DFT results

| formula | symmetry | system | theory | remark | result |
|---|---|---|---|---|---|
| CrRh$_2$Pb | I4/mmm, #139 | - | revTPSS | - | magnetic moment 0.0 μB per atom |
| GaAlPSb | Pmc2$_1$, #26 | - | WC | - | formation energy -0.3 eV per atom |
| C$_{14}$H$_{20}$MnN$_2$O$_{10}$ | P$\bar{1}$, #2 | - | PBEsol+SOC | - | magnetic moment 0.1 μB per atom |
| GeMg4O5 | I4/mmm | at 15 GPa | PBEsol | doubtful | reflectance at 589 nm 13.91 %; extinction coefficient at 589 nm 0.491 |